{"formula": "V3TaCN", "sg": "Cm", "xc": "LDA", "remark": "doubtful: it includes the strain energy of another functional's geometry", "ΔH_f [eV/atom]": -0.8}
{"formula": "AlGaPSb", "sg": "P3m1", "xc": "PET-OMat-S (machine-learned potential)", "bulk elastic modulus [GPa]": 58}